At the DFT (r2SCAN) level, ilmenite-type MgSnO3 in R-3 shows an incompressibility of 162 GPa.

According to DSH, SrPtH$_2$ in R$\bar{3}$m, rhombohedral (on the lattice of BaPtH2) has a calculated minimum direct band gap of 2.596 eV.